Q: What does PBEsol ΔSCF on r2SCAN+rVV10 geometries give for a surface Cu atom (bonded to O and H, and to C of the adsorbate; 0.7 Å below the adsorbate-free surface's top heavy atom) beside reacted SiH2(NHtBu)2 (split into C8H21N2Si (on Cu and O) and OH (with O from the slab, with no bond to the surface)) on clean Cu2O(111) (areal coverage of 0.81 per square nanometer) (remark: its lab check passed, but had no case like this; another termination may be more stable; the surface is metastable, as it has a lower form; includes a rearrangement of the slab; its calibration, in a metal, may not carry over; other products may be lower; less sure for a transition metal in a compound)?
A: The Cu 2p3/2 binding energy (referenced to the vacuum level of the adsorbate-free surface, calibrated to one measured line) is 937.60 eV.